Computed values

LaCu4Ga6 (P-6m2), Cd substituting for Ga (12-fold site), 1 in 18 by hybrid DFT (HSE06) -> density of states within about 0.4 eV of the Fermi energy 0.263 states/eV per atom
Cu3In2 (P-3m1), neutral Cu vacancy (11-fold site), 45-atom cell by DFT (PBEsol) -> density of states within about 0.4 eV of the Fermi energy 0.235 states/eV per atom
BaCu2Ga5 (Immm, orthorhombic), Ni on the Cu site, 1 in 8 by hybrid DFT (HSE06) -> density of states within about 0.4 eV of the Fermi energy 0.280 states/eV per atom
MnIr4 (I4/m) by LAK (remark: not the ground state) -> density of states within about 0.4 eV of the Fermi energy 0.756 states/eV per atom, near-E_F spin polarization 28.39 %, maximum local spin moment 3.705 Bohr magnetons
Mn4NbTi3 (Pmmm, orthorhombic), Ta on the Ti site (14-fold site), 1 in 12 by DFT (r2SCAN) -> density of states within about 0.4 eV of the Fermi energy 0.975 states/eV per atom
Cu2LaSb2 (Cmme, orthorhombic), As on the Sb site (5-fold site), 1 in 12 by DFT (PBEsol) -> density of states within about 0.4 eV of the Fermi energy 0.315 states/eV per atom
BiCoLa4Sn (P2_1/m, monoclinic), neutral vacant La site (next to 2 Bi, 1 Co, 4 La and 3 Sn), 28-atom cell by hybrid DFT (HSE06) -> density of states within about 0.4 eV of the Fermi energy 0.402 states/eV per atom
GaNbZn2 (P4/mmm, tetragonal) by LDA (VWN) -> density of states within about 0.4 eV of the Fermi energy 0.236 states/eV per atom
LaNi2PN (Cmcm) by DFT (r2SCAN) -> density of states within about 0.4 eV of the Fermi energy 0.620 states/eV per atom
Al2Au3NiZr2 (P3m1, trigonal), neutral C interstitial, 32-atom cell by hybrid DFT (HSE06) -> density of states within about 0.4 eV of the Fermi energy 0.303 states/eV per atom
FeGeMn (P31m, trigonal) by DFT-LDA -> density of states within about 0.4 eV of the Fermi energy 0.916 states/eV per atom, near-E_F spin polarization -10.44 %, maximum local spin moment 2.852 Bohr magnetons
MoNi9Al2 (P4/mmm), Mn substituting for Ni (site 4 of 4), 11.1% Mn by DFT (PBEsol) -> density of states within about 0.4 eV of the Fermi energy 0.791 states/eV per atom, near-E_F spin polarization -18.22 %, total spin moment m_s of the cell 2.345 Bohr magnetons, maximum local spin moment 2.079 Bohr magnetons
Cd3S4Sn (P4/mmm, tetragonal), P on the S site (next to 5 Cd and 1 Sn), 1 in 16 by r2SCAN+SOC (remark: doubtful) -> density of states within about 0.4 eV of the Fermi energy 0.138 states/eV per atom
CCr2La2Si2 (I4/mmm, tetragonal), neutral vacant La site, 35-atom cell by DFT (PBEsol) -> density of states within about 0.4 eV of the Fermi energy 0.827 states/eV per atom
CHf2N2Nb2 (Imm2, orthorhombic) by DFT (PBEsol) -> density of states within about 0.4 eV of the Fermi energy 0.411 states/eV per atom
Al3MoN6Nb2 (P3m1, trigonal), neutral Nb on the Al site (site 1 of 3), 48-atom cell by DFT (r2SCAN) -> density of states within about 0.4 eV of the Fermi energy 0.381 states/eV per atom
Al5Ba4CaSn (P-6m2, hexagonal), Pb on the Sn site, 1 in 4 by hybrid DFT (HSE06) (remark: doubtful) -> density of states within about 0.4 eV of the Fermi energy 0.245 states/eV per atom
IrRhW2 (I4/mmm, tetragonal), neutral W on the Rh site, 32-atom cell by hybrid DFT (HSE06) -> density of states within about 0.4 eV of the Fermi energy 0.417 states/eV per atom
MgRh2 (Fd-3m, cubic), Pb on the Mg site, 12.5% Pb by SG4 -> density of states within about 0.4 eV of the Fermi energy 1.107 states/eV per atom
Co2IrPt (P4/nmm, tetragonal), Ag on the Pt site, 1 in 8 by DFT (r2SCAN) -> density of states within about 0.4 eV of the Fermi energy 0.872 states/eV per atom, near-E_F spin polarization -40.49 %, total spin moment m_s of the cell 41.84 Bohr magnetons, maximum local spin moment 2.116 Bohr magnetons
GeTi3 (I4/mmm, tetragonal) by hybrid DFT (HSE06) -> density of states within about 0.4 eV of the Fermi energy 0.681 states/eV per atom
ordered LaZn2In0.5Ga1.5 (P-4m2, tetragonal), neutral N interstitial, 30-atom cell by DFT (r2SCAN) -> density of states within about 0.4 eV of the Fermi energy 0.293 states/eV per atom
Ba2Ga2Ge2PbPt2Sn (C2, monoclinic) by optB88-vdW -> density of states within about 0.4 eV of the Fermi energy 0.385 states/eV per atom, alloy formation enthalpy from the Aem2 parent compounds BaPtGaSnGe and BaPtGaPbGe 2.283 meV/atom
In3Ir2Mg3Pt (P-62m, hexagonal), neutral vacant Mg site, 27-atom cell by hybrid DFT (HSE06) -> density of states within about 0.4 eV of the Fermi energy 0.359 states/eV per atom
CuIrNi2Sc4 (R-3m, rhombohedral), Fe on the Ni site, 25% Fe by TASK -> density of states within about 0.4 eV of the Fermi energy 0.527 states/eV per atom
Al3Ca2Rh (R-3m, rhombohedral), Ta on the Ca site, 1 in 8 by BEEF-vdW -> density of states within about 0.4 eV of the Fermi energy 0.570 states/eV per atom
Co3Mo (I4/mmm, tetragonal), Fe on the Co site (site 1 of 2), 4.17% Fe by DFT (r2SCAN) -> density of states within about 0.4 eV of the Fermi energy 0.819 states/eV per atom, near-E_F spin polarization -25.74 %, total spin moment m_s of the cell 19.04 Bohr magnetons, maximum local spin moment 2.661 Bohr magnetons
AuPd6Sn12 (R-3, rhombohedral), neutral Au on the Sn site (4-fold site), 38-atom cell by DFT (PBEsol) -> density of states within about 0.4 eV of the Fermi energy 0.445 states/eV per atom
IrNb (P4/mmm, tetragonal) by hybrid DFT (HSE06) -> density of states within about 0.4 eV of the Fermi energy 0.653 states/eV per atom
Mg5Pt2 (C2/c, monoclinic) by r2SCAN+D3(BJ)+SOC -> density of states within about 0.4 eV of the Fermi energy 0.344 states/eV per atom
Sr2PdNiAs4 (Pm) by DFT (PBEsol) (remark: doubtful: the average over energy may be far from the value at the Fermi level itself, and can even change the other way) -> density of states within about 0.4 eV of the Fermi energy 0.395 states/eV per atom
theta-Al2Cu, Zr on the Al site, 6.25% Zr by DFT (PBEsol) -> density of states within about 0.4 eV of the Fermi energy 0.316 states/eV per atom